{"formula": "Au2Cu2TiS4", "sg": "I-42m", "xc": "evGW0@r2SCAN", "theoretical electronic band gap [eV]": 1.3}
{"formula": "h-BN", "case": "[0001]–[1-100] shear strain: +4.5%", "xc": "DD-PBE0", "theoretical electronic band gap [eV]": 6.3, "experimental value": "unstrained BN (hexagonal, P63/mmc): band gap = 6.4 eV (approximate)"}
{"formula": "VIr", "sg": "No. 63", "xc": "HSE06", "theoretical electronic band gap [eV]": 0.0}
{"formula": "Ga2AlPAs2", "sg": "I-4m2", "xc": "r2SCAN", "theoretical electronic band gap [eV]": 1.8}